Computed values

With HSE06, we obtain for Fe interstitial inside the layer of free-standing monolayer 2H-WS2 (remark: the same atoms are lower as another defect; such values missed their lab check) a (+/2+) level relative to the valence band maximum of -0.40 eV, a (+/2+) level's depth below the conduction band minimum of 2.76 eV, an ε(+2/+1) − E_vac of -6.51 eV, a (-/+) level relative to the valence band maximum of 1.41 eV, a (-/+) level's depth below the conduction band minimum of 0.95 eV and an ε(+1/-1) − E_vac of -4.71 eV.
With DD-r2SCAN, we obtain for a pair made of Hf at the Al position and a vacancy on the Al sublattice in aluminium nitride (in its lowest form at each charge) (remark: not checked against measurements) an acceptor ionization energy (-/0) of 2.58 eV, a dε(0/-1)/dP, referenced to the VBM of 0 meV/GPa and a pressure derivative of the (0/-1) level depth below the conduction-band minimum of 44 meV/GPa.
Calculations on Se on W's site in free-standing monolayer WSe2 (2H) under 4% biaxial tension with dielectric-dependent range-separated hybrid r2SCAN (remark: such values missed their lab check) yield a (0/+) level relative to the valence band maximum of 0.33 eV, a donor ionization energy (0/+) of 1.62 eV, an ε(+1/0) − E_vac of -5.51 eV, an acceptor ionization energy (-/0) of 1.55 eV, a (-/0) level's depth below the conduction band minimum of 0.40 eV and an ε(0/-1) − E_vac of -4.29 eV.
With DD-r2SCAN, we obtain for Si at the N position in gallium mononitride (net spin 1 μB at charge +4 and 0 μB at charge +3, in a metastable form at charge +4) (remark: it has rearranged away from the named sites; one charge is never the lowest (negative U); the same atoms are lower as another defect; an unsure charge correction) a (3+/4+) level relative to the valence band maximum of 0.91 eV and a (3+/4+) level's depth below the conduction band minimum of 2.78 eV.